{"formula": "gas-phase dissociative electron attachment e⁻ + NHtBu → tBu⁻ + NH", "case": "parent molecule: tert-butylaminyl radical", "xc": "B2GP-PLYP-D3(BJ)//ωB97X-D3(BJ)", "remark": "not checked against measurements", "thermodynamic energy threshold E_thr at 0 K [eV]": 3.34}
{"formula": "reaction C2HF(g) + e⁻ → C2F(g) + H⁻(g)", "case": "parent molecule: fluoroacetylene", "xc": "r2SCAN-D4//ωB97X-D3(BJ)", "remark": "not checked against measurements", "thermodynamic energy threshold E_thr at 0 K [eV]": 4.82}
{"formula": "the gas-phase dissociative ionization e⁻ + acnac → CH3C(O)CHC(CH3)NCH2⁺ + H + 2 e⁻", "case": "parent molecule: the neutral radical of the 4-methylamino-3-penten-2-onato ligand", "xc": "r2SCAN-D4//ωB97X-D3(BJ)", "remark": "not checked against measurements", "thermodynamic energy threshold E_thr at 0 K [eV]": 9.90}
{"formula": "gas-phase dissociative ionization e⁻ + RhCp(CO)(PF3) → Rh(CO)(PF3) + Cp⁺ + 2 e⁻", "xc": "B2GP-PLYP-D3(BJ)//ωB97X-D3(BJ)", "remark": "not checked against measurements", "thermodynamic energy threshold E_thr at 0 K [eV]": 12.36}
{"formula": "the gas-phase dissociative electron attachment e⁻ + HfCl(NH2) → Hf(NH2) + Cl⁻", "xc": "PBE0-D3(BJ)//ωB97X-D3(BJ)", "remark": "not checked against measurements; the spin-orbit correction may lower a closed shell slightly too much", "thermodynamic energy threshold E_thr at 0 K [eV]": 1.68}
{"formula": "gas-phase dissociative electron attachment e⁻ + TiCl2(OMe)2 → TiCl2(OMe) + OCH3⁻", "xc": "ωB97M-V//ωB97X-D3(BJ)", "remark": "not checked against measurements", "thermodynamic energy threshold E_thr at 0 K [eV]": 2.32}
{"formula": "gas-phase dissociative ionization e⁻ + SiMe3(tBu) → SiMe2(tBu)⁺ + CH3 + 2 e⁻", "xc": "ωB97M-V//ωB97X-D3(BJ)", "remark": "not checked against measurements", "thermodynamic energy threshold E_thr at 0 K [eV]": 9.93}
{"formula": "gas-phase dissociative electron attachment e⁻ + NEtMe → CH3CH2NCH2 + H⁻", "case": "parent molecule: ethylmethylaminyl radical", "xc": "B2GP-PLYP-D3(BJ)//ωB97X-D3(BJ)", "remark": "not checked against measurements", "thermodynamic energy threshold E_thr at 0 K [eV]": 0.90}